Computed values

Within r2SCAN+SOC, LaCu2Sn2 (P4/nmm) (r2SCAN structure) is found to have a mean Fermi velocity v_F of 6.79 ×10⁵ m/s. gaseous Se(SH)2 (name: bis(sulfanyl)selenium) was studied in ωB97M-V//ωB97X-D3(BJ), where its Se 4p character of the vertically ionized orbital equals 85 %, its S 3p character of the vertically ionized orbital equals 6 %, its H 1s character of the vertically ionized orbital equals 6 % and its rms radius of the hole orbital for vertical ionization equals 1.6 Å.